Computed values

| Crystal | Space group | Theory | Result |
|---|---|---|---|
| Zr3NbPd2 | P4/mmm, No. 123 | DFT-r2SCAN | nearest neighbours (Zr–Pd) 2.86 Å; nearest neighbours (Zr–Nb) 2.96 Å |
| KHg2AlS4 | I222, No. 23 | r2SCAN+rVV10 | calculated least direct gap 2.14 eV; calculated band gap with spin-orbit coupling 1.78 eV |